First-principles data

We ran r²SCAN on r²SCAN+rVV10 geometries on a Ta atom (in C8H24N4Ta; bonded to 4 N, and to Ge of the surface) of the adsorbed product of the step Ge-H* + Ta(NMe2)5 → Ge-Ta(NMe2)4* + HNMe2 on H–Ge(100)(2×1) with one Ge–H bond per dimer atom (surface concentration Γ = 0.78 nm⁻²) (remark: the product may have lower forms) and found that its Bader charge of Ta (ground state) is 2.41 e.